{"formula": "amorphous SiO2 with 4.1 OH per nm²", "case": "etch step (*O)SiF3 + H2O(g) → *OH + SiF3(OH)(g) (H2O breaking the last Si-O back bond; once the site has reacted with 1 HF), at a site where one Si atom starts bonded to F at 1.56, F at 1.57, F at 1.57, O at 1.59 Å, 1.45 nm² cell", "xc": "ωB97M-V//r2SCAN+rVV10 with a CCSD(T) cluster correction", "remark": "not checked against measurements; one patch of a glass that a learned potential made; one site of one small amorphous model; the surface is metastable, as it has a lower form", "adsorption energy E_ads prior to reaction, with negative values for exothermic adsorption [eV]": -0.74, "reaction energy at infinite separation of both reactants and products [eV]": 0.37, "E(adsorbed products) − E(separated reactants) [eV]": -0.54, "energy change on desorption of the gaseous product [eV]": 0.91}
{"formula": "aqueous-phase reaction of HF2⁻ with Si(SiH3)(OH)F-SiH3 (Si cluster model) that breaks the Si-Si bond", "case": "explicit solvation by 3 further H2O, 1 mol dm⁻³ etchant, by an associative mechanism", "xc": "r2SCAN-D4/SMD//B3LYP-D4", "remark": "this method missed its lab check", "ΔG‡ at 25 °C (maximum rise in G from the reactants or any prior minimum) [kJ mol⁻¹]": 48.0, "common logarithm of the transition-state theory (TST) rate per bond per second in 1 molar etchant at 25 °C": 4.4}
{"formula": "reaction Ta(N(CH3)2)(NH2)* → Ta(N(CH3)2)* + NH2* on N-terminated ε-TaN(10-11)", "xc": "harmonic transition-state theory on r2SCAN+rVV10//rev-vdW-DF2", "remark": "the same calculation in rev-vdW-DF2 missed its lab check on barriers", "log10 of the forward rate coefficient in s⁻¹ at 200 °C": 3.7, "log10 of the forward rate coefficient in s⁻¹ at 300 °C": 5.3, "log10 of the forward rate coefficient in s⁻¹ at 400 °C": 6.5, "log10(k_rev/s⁻¹) at 300 °C, per site at unit coverages": 3.6}
{"formula": "*RuCl2 + *H → *RuCl + *HCl on Ru(0001)", "xc": "harmonic transition-state theory on optB88-vdW//rev-vdW-DF2", "remark": "the same calculation in rev-vdW-DF2 missed its lab check on barriers; only an estimate, as no saddle converged", "log10 of the forward rate constant in site⁻¹ s⁻¹ at 200 °C and unit coverages": -3.5, "log10 of the forward rate constant in site⁻¹ s⁻¹ at 300 °C and unit coverages": -0.2, "log10 of the forward rate constant in site⁻¹ s⁻¹ at 400 °C and unit coverages": 2.1, "log10(k_rev/s⁻¹) at 300 °C, per site at unit coverages": 12.2}
{"formula": "gaseous Sb(NH2)3", "case": "name: triamidoantimony", "xc": "binary-encounter-Bethe (BEB) theory on Hartree-Fock orbitals with an ωB97M-V threshold", "remark": "not checked against measurements", "Maxwell-averaged electron ionisation rate coefficient ⟨σv⟩ at T_e = 2 eV [m³/s]": 4.6e-16, "Maxwell-averaged electron ionisation rate coefficient ⟨σv⟩ at T_e = 3 eV [m³/s]": 3.2e-15, "Maxwell-averaged electron ionisation rate coefficient ⟨σv⟩ at T_e = 5 eV [m³/s]": 1.8e-14, "Maxwell-averaged electron ionisation rate coefficient ⟨σv⟩ at T_e = 10 eV [m³/s]": 8.8e-14}
{"formula": "molybdenum silicide MoSi2", "case": "step along [1-10] on the (110) surface, C11b structure, unreconstructed, one layer high, from the vicinal (1 1 -1) surface with terraces 7.8 Å wide, second lowest-energy edge termination in PBEsol at midway chemical potentials, whose least coordinated atom is Si with 5 neighbours, stoichiometric", "xc": "PBEsol", "remark": "the same calculation in r2SCAN+rVV10 missed its lab check", "step formation energy E_step per unit cell along the step [meV]": 751, "formation energy per unit length of step edge [meV/Å]": 166.4}
{"formula": "the gas-phase dissociative ionization e⁻ + SiMe3(O2CH) → SiMe3 + O2CH⁺ (rearranged) + 2 e⁻", "xc": "B2GP-PLYP-D3(BJ)//ωB97X-D3(BJ)", "remark": "not checked against measurements", "thermochemical threshold E_th(0 K) [eV]": 12.86}
{"formula": "an adatom of Bi on free-standing monolayer 1T-SnSe2", "xc": "r2SCAN+rVV10", "remark": "such values missed their lab check", "(+/2+) CTL above the VBM [eV]": -0.26, "(+/2+) CTL below the CBM [eV]": 1.36, "absolute (+2/+1) transition level (vacuum level = 0) [eV]": -6.59}